DFT results

* NbC(100)/ML WSe2: r²SCAN+rVV10 work of separation without relaxation 0.536 J/m2, interfacial spacing 3.18 angstrom, WF of the contact 3.71 eV, E_vac(with sheet) − E_vac(without sheet) 0.143 eV
* Al(110)/ML GeS: r²SCAN+rVV10 (remark: the sheet didn't stay whole) work of separation without relaxation 1.68 J/m2, interfacial spacing 2.25 angstrom, WF of the contact 4.13 eV, E_vac(with sheet) − E_vac(without sheet) 0.0458 eV
* Rh(100)/ML WSSe (S side down): r²SCAN+rVV10 work of separation without relaxation 1.48 J/m2, interfacial spacing 2.17 angstrom, WF of the contact 5.20 eV, E_vac(with sheet) − E_vac(without sheet) -1.12 eV
* W(110)/ML PdSe2: r²SCAN+rVV10 (remark: the sheet didn't stay whole) work of separation without relaxation 4.96 J/m2, interfacial spacing 2.04 angstrom, WF of the contact 5.03 eV, E_vac(with sheet) − E_vac(without sheet) 0.302 eV
* Pd(111)/ML α-In2Se3 (octahedral In down): r²SCAN+rVV10 (remark: the sheet didn't stay whole) work of separation without relaxation 1.64 J/m2, interfacial spacing 2.20 angstrom, WF of the contact 5.39 eV, E_vac(with sheet) − E_vac(without sheet) -1.29 eV
* monolayer MoSSe (Se side down) on Co(0001): r²SCAN+rVV10 work of separation without relaxation 1.11 J/m2, interfacial spacing 2.40 angstrom, WF of the contact 5.13 eV, E_vac(with sheet) − E_vac(without sheet) 0.0150 eV
* Au(111)/ML BiOBr: r²SCAN+rVV10 work of separation without relaxation 0.383 J/m2, interfacial spacing 3.17 angstrom, WF of the contact 5.33 eV, E_vac(with sheet) − E_vac(without sheet) -0.565 eV
* Os(10-10)/ML GaSe: r²SCAN+rVV10 work of separation without relaxation 1.16 J/m2, interfacial spacing 2.42 angstrom, WF of the contact 5.13 eV, E_vac(with sheet) − E_vac(without sheet) -0.837 eV
* monolayer SnS on TaS2: r²SCAN+rVV10 work of separation without relaxation 0.443 J/m2, interfacial spacing 2.93 angstrom, WF of the contact 6.11 eV, E_vac(with sheet) − E_vac(without sheet) -1.13 eV
* HfN(100)/ML GaSe: r²SCAN+rVV10 (remark: the sheet didn't stay whole) work of separation without relaxation 1.90 J/m2, interfacial spacing 2.79 angstrom, WF of the contact 2.29 eV, E_vac(with sheet) − E_vac(without sheet) 2.01 eV
* Zn(0001)/ML WSi2N4: r²SCAN+rVV10 work of separation without relaxation 0.363 J/m2, interfacial spacing 3.41 angstrom, WF of the contact 4.18 eV, E_vac(with sheet) − E_vac(without sheet) -0.358 eV
* VS2/ML MoSe2: r²SCAN+rVV10 work of separation without relaxation 0.320 J/m2, interfacial spacing 3.33 angstrom, WF of the contact 5.66 eV, E_vac(with sheet) − E_vac(without sheet) -0.363 eV